crystal; case; theory; remark; ¹⁷O QCC (C_Q) [MHz]
amorphous 1:2:1 indium-gallium-zinc oxide; "O atom (bonded to 3 Ga; 3.80 Å from the defect) at interstitial H (charge -1; as a hydroxyl; nearest metals Ga at 2.2 Å, Zn at 2.4 Å, Zn at 2.5 Å, Ga at 2.5 Å and Zn at 2.6 Å)"; HSE06 on r2SCAN geometries; "such values missed their lab check; a learned potential made the glass; metals trap two of the electrons, and in HSE06 such forms are almost never as stable as charge +1; includes a lasting rearrangement of the glass"; 6.16